ordered In0.5Ga0.5P0.5As0.5 in R3m, +2.4% biaxial strain in the (0001) plane by DFT-PBE (remark: doubtful: the gap is so narrow that the bands may be crossed or inverted) -> computed band gap 0.12 eV